{"compound": "model SiOCH: methylated a-SiO₂, 2.8 Si-CH₃ nm⁻², 1.4 OH nm⁻²", "system": "reaction O-H* + Ru(tmm)(CO)3 → O-Ru(CO)3(tmm·H)* (Ru(tmm)(CO)3 = tricarbonyl(trimethylenemethane)ruthenium) at a full inhibitor layer of HCOOH (bound by HCOOH + OH* → CHO2* + H2O; 1.4 per nm²), less one molecule per cell,, supercell area 1.45 nm², p_gas = 10 Pa", "method": "transition-state theory on ωB97M-V//r2SCAN+rVV10", "remark": "not checked against measurements; one patch of a glass that a learned potential made; the slab may have a lower form; with estimated vibrations", "log10 of the rate constant of the reaction from the adsorbed state in s⁻¹ (250 °C)": -13.2}